Computed values

At the SevenNet-l3i5 (machine-learned potential) level, ordered Si₀.₅Sn₀.₅ (space group P6₃mc) shows a transverse speed of sound in a polycrystal of 2.475 km/s and an elastic Debye temperature of 269.5 K.

According to rSCAN, a 2D slab of ordered Hf₀.₅Ti₀.₅S₃ has a calculated band gap of 0.85 eV.